We ran r2SCAN+rVV10 on a short-circuited capacitor of tetragonal P4mm KNbO3(001) with Ir-terminated IrAl(001) electrodes (16-cation-plane film, NbO2-terminated at the bottom and KO-terminated at the top, IrAl (CsCl type) strained to the film in-plane lattice, sharp interfaces, single domain, polarization up, toward the top electrode) (remark: not checked against measurements; the electrode is strained by up to 6.1%; sensitive to the k-mesh; carriers spilled into the film in r2SCAN+rVV10, so barriers and fields reflect a pinned band edge, not the interface) and found that its electric flux density D at mid-thickness of the film is 32.6 μC cm⁻².